Crystal & Space group & Functional & Maximum eigenvalue of the hole effective-mass tensor [m_e] & Vertical energy spacing from the valence band edge to the next band below [eV] & Minimum energy separation to the next conduction band for states near the CBM [eV] & Minimum splitting between the top two valence bands near the VBM [eV] & Energy separation between the CBM and the opposite-spin conduction band edge [eV] & Splitting between the spin-up and spin-down valence band maxima [eV] \\
\hline
triclinic CdZnV₄O₁₂ & P1̄, #2 & r2SCAN & 4.28 & 0.22 & 0.03 & 0.14 & 0.00 & 0.00 \\